## triclinic Au6CdZrSe4S2 (P1)
DFT (PBE) results
remark: doubtful: it includes the strain energy of another functional's geometry
energy of mixing from Au6CdZrSe6 and Au6CdZrS6 in the R3 structure: 11.78 meV/atom